BEEF-vdW gives O substituting for N (ON) in CrNbCN [P4/mmm, no. 123] (1/8 substitution) an average DOS within approximately ±0.4 eV of the Fermi level of 0.389 states/eV per atom, a M_tot per cell of 0.000 μB and a maximum local spin moment of 2.653 μB. DFT (r2SCAN) gives a neutral vacant Mg site (VMg) in MgLaSn [P6₃/mmc, no. 194] (36-atom supercell) an average DOS within approximately ±0.4 eV of the Fermi level of 0.501 states/eV per atom. DFT (r2SCAN) gives a neutral Ga self-interstitial (Gaᵢ) in Mg₁₄GaSn [P4/mmm, no. 123] (32-atom supercell) an average DOS within approximately ±0.4 eV of the Fermi level of 0.365 states/eV per atom. TM gives a neutral Ag-on-Al antisite (AgAl) (site 3 of 3) in YAg₇Al₅ [C2, no. 5] (26-atom supercell) an average DOS within approximately ±0.4 eV of the Fermi level of 0.329 states/eV per atom. DFT (r2SCAN) predicts that a neutral Hf-on-Fe antisite (site 2 of 2) in HfFe6Ga6 [Immm] (26-atom cell) has an average DOS within approximately ±0.4 eV of the Fermi level of 0.426 states/eV per atom, a degree of spin polarisation around EF of -5.14 %, a M_tot per cell of 23.48 μB and a maximum local spin moment of 2.563 μB. DFT (r2SCAN) gives Pb substituting for Ga (PbGa) (site 2 of 2) in Sc₉Ga₃O₂ [P3̄m1, no. 164] (1/6 substitution) an average DOS within approximately ±0.4 eV of the Fermi level of 0.866 states/eV per atom. hybrid DFT (HSE06) gives Bi substituting for Sn (BiSn) in Sc₅Sn₃ [P6₃/mcm, no. 193] (1/12 substitution) an average DOS within approximately ±0.4 eV of the Fermi level of 0.500 states/eV per atom. DFT-PBEsol predicts that Co₂Pt₅Ni₃ [C2/m, no. 12] has an average DOS within approximately ±0.4 eV of the Fermi level of 1.321 states/eV per atom, a degree of spin polarisation around EF of -44.13 % and a maximum local spin moment of 1.906 μB. DFT (LDA) gives AuCu6In2 [C2/m] an average DOS within approximately ±0.4 eV of the Fermi level of 0.279 states/eV per atom. v2-sregTM predicts that a neutral He interstitial in CaZn [Cmcm] (24-atom cell) has an average DOS within approximately ±0.4 eV of the Fermi level of 0.739 states/eV per atom. DFT (r2SCAN) gives a neutral P vacancy in La2PTe [R3m] (28-atom cell) an average DOS within approximately ±0.4 eV of the Fermi level of 0.556 states/eV per atom. optB86b-vdW gives Nb2GaN [P63/mmc] an average DOS within approximately ±0.4 eV of the Fermi level of 0.498 states/eV per atom. DFT (r2SCAN) predicts that Nb₂TiC₃ [C2/m, no. 12] has an average DOS within approximately ±0.4 eV of the Fermi level of 0.324 states/eV per atom. DFT (LDA) predicts that Mn₃Ga₂Al [P2/m, no. 10] has an average DOS within approximately ±0.4 eV of the Fermi level of 0.646 states/eV per atom, a degree of spin polarisation around EF of -24.26 % and a maximum local spin moment of 2.418 μB. SOGGA11 predicts that K3ZrTa2O9 [P-3m1] has an average DOS within approximately ±0.4 eV of the Fermi level of 0.432 states/eV per atom. DFT-PBEsol predicts that Ta₂NbCN₂ [P3m1, no. 156] has an average DOS within approximately ±0.4 eV of the Fermi level of 0.407 states/eV per atom.